First-principles data

Pt substituting for Ni at the NiSi0.5Ge0.5(10-1)/Si0.5Ge0.5(111) interface, 1.88×10¹⁴ per cm² by r²SCAN (remark: an idealized interface; this method failed its lab check) => segregation energy E_seg from the NiSi0.5Ge0.5 interior -0.26 eV, n-type SBH modulation by the interfacial dopant, relative to the undoped contact -0.03 eV
Sb in place of Ge or Si at the interface of Si0.5Ge0.5 on Si(001), 1.69×10¹⁴ per cm² by HSE (remark: the alloy is an ordered stand-in) => segregation energy relative to bulk silicon 0.00 eV, segregation energy E_seg from the Si0.5Ge0.5 interior -0.05 eV, partition energy in Si0.5Ge0.5 relative to Si 0.05 eV
F interstitial at the abrupt Si(110)/SiO2 interface, 1.59×10¹⁴ per cm² by r²SCAN (remark: another sort of site lies lower; an idealized interface; this method failed its lab check) => segregation energy relative to bulk silicon -1.22 eV, ΔV_dopant (electron energy, SiO2 − Si) 0.25 eV
substitutional Sn impurity (Ga or In site) at the In0.25Ga0.75N/GaN(0001) interface, 0.95×10¹⁴ per cm² by r²SCAN => segregation energy E_seg from the GaN interior -0.34 eV, segregation energy E_seg from the In0.25Ga0.75N interior -0.09 eV
nitrogen impurity on the arsenic site at the Al(001)/GaAs(001) interface, arsenic-terminated, 1.56×10¹⁴ per cm² by HSE (remark: an idealized interface; the same calculation in r2SCAN failed its lab check on Si and Ge) => segregation energy E_seg from the GaAs interior -0.76 eV, n-type SBH modulation by the interfacial dopant, relative to the undoped contact -0.14 eV
interstitial fluorine at the C54 TiSi2(010)/Si(001) interface, 1.35×10¹⁴ per cm² by HSE (remark: another sort of site lies lower; the contact is strongly strained; an idealized interface; the same calculation in r2SCAN failed its lab check) => segregation energy relative to bulk silicon -1.50 eV, segregation energy E_seg referenced to C54-TiSi2 bulk (negative = favors interface) -2.28 eV, dopant transfer energy from bulk Si to bulk C54-TiSi2 0.78 eV
Ga in place of Ge at the interface of GeO2 on Ge(111), 1.79×10¹⁴ per cm² by r²SCAN (remark: an idealized interface; this method failed its lab check) => segregation energy relative to bulk germanium -0.22 eV
substitutional Al impurity (Ga or In site) at the In0.5Ga0.5As/InP(001) interface, 0.72×10¹⁴ per cm² by r²SCAN => segregation energy E_seg from the InP interior -0.02 eV, segregation energy E_seg from the In0.5Ga0.5As interior -0.18 eV, band offset shift (In0.5Ga0.5As − InP) 0.00 eV
substitutional Mg impurity (Ga or In site) at the In0.25Ga0.75N/GaN(0001) interface, 2.85×10¹⁴ per cm² by r²SCAN => segregation energy E_seg from the GaN interior -0.10 eV, segregation energy E_seg from the In0.25Ga0.75N interior 0.02 eV, partitioning energy (bulk In0.25Ga0.75N minus bulk GaN) -0.12 eV
Sn in place of Ge at the interface of TiGe2(010) on Ge(001), 1.24×10¹⁴ per cm² by HSE (remark: the contact is strongly strained; an idealized interface; the same calculation in r2SCAN failed its lab check) => segregation energy relative to bulk germanium -0.32 eV, segregation energy E_seg from the TiGe2 interior -0.35 eV, partition energy in TiGe2 relative to Ge 0.04 eV
F as an interstitial at the interface of Y3Si5(0001) on Si(111), 0.65×10¹⁴ per cm² by r²SCAN (remark: an idealized interface; this method failed its lab check) => segregation energy relative to bulk silicon -3.52 eV, segregation energy E_seg from the Y3Si5 interior -1.01 eV, n-type SBH modulation by the interfacial dopant, relative to the undoped contact 0.00 eV
substitutional Sc on the Ti site at the C54-TiSi2(311)/Si(111) interface, 1.3×10¹⁴ per cm² by HSE (remark: the contact is strongly strained; an idealized interface; the same calculation in r2SCAN failed its lab check) => segregation energy E_seg referenced to C54-TiSi2 bulk (negative = favors interface) -0.63 eV